DFT results

aqueous reaction HF + H4F2O3Si3 (SMILES F[Si]1(F)O[SiH2]O[SiH2]O1) → SiF3(OSiH2OSiH2OH), in pure water, 1 M undissociated molecules, continuum solvation only by ωB97M-V/SMD//B3LYP-D4 (remark: checked against only a few measurements; the continuum hydrates HF too weakly) => change in Gibbs energy on reaction at 25 °C -10.3 kJ mol⁻¹, electronic reaction energy -42.1 kJ mol⁻¹
aqueous process that converts H2O + Y(OH)2(OYF(OH)(H2O))(H2O) to YF(OH)2(H2O) + Y(OH)3(H2O), in pure water, 1 M undissociated molecules, continuum solvation only by ωB97M-V/SMD//B3LYP-D4 (remark: checked against only a few measurements) => change in Gibbs energy on reaction at 25 °C 39.3 kJ mol⁻¹, electronic reaction energy 70.7 kJ mol⁻¹
transformation of SiCl4 plus H2O into HCl plus SiCl3(OH) under aqueous conditions, in pure water, 1 M undissociated molecules, continuum solvation only by ωB97M-V/C-PCM//B3LYP-D4 (remark: checked against only a few measurements) => change in Gibbs energy on reaction at 25 °C -31.6 kJ mol⁻¹
the aqueous reaction CH3COOH + Al(OH)2(OAl(OH)2(H2O))(H2O) → Al(OH)2(OC(O)(CH3))(H2O) + Al(OH)3(H2O), undissociated molecules at 1 mol/L in pure water, no explicit solvent by LC-ωPBE-D3(BJ)/SMD//B3LYP-D4 (remark: checked against only a few measurements) => change in Gibbs energy on reaction at 25 °C 30.0 kJ mol⁻¹